Simulation summary

CsMg4P3 [P4/mmm] was studied in PBEsol, where its V/N equals 24.6 A^3/atom. TiWMo2Si8 [Pmmm] was studied in r²SCAN+SOC, where its average DOS within approximately ±0.4 eV of the Fermi level equals 0.230 states/eV per atom. SnPt2S4Se2 [P3m1] (+3% uniaxial strain along [1-100]) was studied in r²SCAN+D3(BJ) (remark: without LO-TO splitting), where its highest-frequency Γ mode without LO–TO splitting equals 337 cm-1. Within PBEsol, Tl4Au4Se2TeS [Imm2] is found to have a harmonic mean of the directional hole effective masses of 0.572 m0. Within PBEsol, WNb2Mo3 [Cmmm] is found to have a bulk resistivity at room temperature of 5.4 μΩ cm. Ga2AlSb3 [P31m] was studied in r2SCAN, where its density equals 5.067 g/cm³, its mean NN distance equals 2.656 Å, its a-axis lattice constant equals 7.504 Å, its unit-cell parameter c equals 7.146 Å and its Sb-site bond length averaged over the 4 nearest neighbours equals 2.662 Å. AgCuIn2Se4 [I-4] (+3% shear strain between [001] and [100]) was studied in r2SCAN, where its lowest Γ-point phonon frequency excluding acoustic modes (imaginary reported as negative) equals 38.94 cm-1. Zr6AlSn [P4/mmm] was studied in optB88-vdW, where its average DOS within approximately ±0.2 eV of the Fermi level equals 0.919 states/eV per atom.